HgMgSeTe (No. 160), (11-20) face, slab thickness = 13.5 Å | PBE | surface energy: 0.2 J/m²
SnGeSb2Te5 (Cm), (010) surface, 12.4 Å film | PET-MAD-S 1.6 (machine-learned potential) | surface energy: 0.1 J/m²